Sr2Y2O5 [Cmce] was studied in hybrid DFT (HSE06), where its net magnetization equals 0.00 μ_B/atom.